Compound  Space group  System  Method  Remark  Result
Ni2CaSi2  I4/mmm, No. 139  (001) facet, terminated by half a layer of Ca over Si  r2SCAN  -  mean tensile surface stress (τ_11 + τ_22)/2 0.1 N/m
CoNiSe4  P2/m, No. 10  -  r2SCAN+rVV10  -  theoretical monolayer bandgap E_g 0.00 eV
LaSi2P6  Cmc2_1, No. 36  substitutional C impurity at the P site, site 4a at 0 0.16 0.72  r2SCAN with HSE06 band edges  -  number of unpaired spins in charge state 0 1; number of unpaired spins in charge state -1 0.00
InMg2AgSe4  Cm, No. 8  H interstitial, in the growth that favours it most  r2SCAN+rVV10 with HSE06 band edges  further charges may be stable  defect formation energy of the +1 charge state for E_F at the valence band edge 0.68 eV; defect formation energy of the -1 charge state for E_F at the valence band edge 2.81 eV
Cu2Ca3O4Cl2  I4/mmm, No. 139  (001) facet, terminated by Cl over Ca  r2SCAN  -  surface energy γ 0.10 J m-2
BiGd6O12  R-3, No. 148  (21-34) facet, terminated by GdO3 over Gd4BiO6  r2SCAN  -  mean tensile surface stress (τ_11 + τ_22)/2 0.6 N/m
orthorhombic perovskite sodium uranate(V)  -  (100) facet, terminated by 2 O over NaO, from the bulk band edges  r2SCAN+U  -  E_vac − E_VBM 5.04 eV
MoWSe4  Cmm2, No. 35  substitutional Nb impurity at the Mo site, in the growth that favours it most  r2SCAN+rVV10 with HSE06 band edges  -  formation energy with the Fermi level at midgap -0.35 eV
cubic Laves phase Pd2Sr  -  (110) facet, terminated by half a layer of Pd over SrPd  r2SCAN  -  shift of the outer Pd atoms toward the vacuum, relative to the slab midplane -0.21 Å
RbZn4B3O9  P2/c, No. 13  O-site vacancy, site 4g at 0.04 0.25 0.89  r2SCAN with HSE06 band edges  further charges may be stable  E_ZPL (hole capture, initial charge +1) 2.45 eV; Franck–Condon relaxation energy on hole trapping by the +1 charge state 2.18 eV
Ba3Se4I2  C2/c, No. 15  (001) facet, terminated by half a layer of Se over I, from the bulk band edges  HSE06  -  electron affinity (EA) 3.55 eV
Al5Bi3O12  Ia-3d, No. 230  substitutional F impurity at the O site  r2SCAN with HSE06 band edges  further charges may be stable  number of unpaired spins in charge state +1 0.00; number of unpaired spins in charge state 0 1
ZnAg2SiTe4  I-4, No. 82  Te-site vacancy  r2SCAN+rVV10 with HSE06 band edges  further charges may be stable  number of unpaired spins in charge state +2 0.00; number of unpaired spins in charge state 0 0.00; number of unpaired spins in charge state -1 1; number of unpaired spins in charge state -2 0.00
β-thorium tetrachloride  -  H interstitial, in the growth that favours it most  r2SCAN+rVV10 with HSE06 band edges  -  formation energy with the Fermi level at midgap 1.71 eV
CuZnCr4Se8  F-43m  (110) surface, ending in half a plane of Se over half a plane of Cr, half a plane of Se and CuZnCr2Se4  r2SCAN  -  surface energy γ 0.85 J m-2
HZO  Pc, No. 7  substitutional Al impurity at the Zr site paired with a substitutional Si impurity at the Hf site, an ordered alloy  r2SCAN  some electrons of Al_Zr–Si_Hf(-2) may be the host's own; some electrons of Al_Zr–Si_Hf(-3) may be the host's own  E(3-/2-) - E_VBM 4.58 eV